First-principles data

| Crystal | Symmetry | Theory | Conduction-band effective mass [m_e] |
|---|---|---|---|
| EuTi(BO3)2 | R-3 | r2SCAN | 3.50 |